| Compound | Functional | Remark | Energy change on segregation from the lowest-energy site in bulk W (negative if energetically favourable) [eV] |
|---|---|---|---|
| B diffusion along the Σ9 (221)[1-10] symmetric tilt grain boundary in bcc W | RPBE | the same calculation in r2SCAN missed its lab check | -3.22 |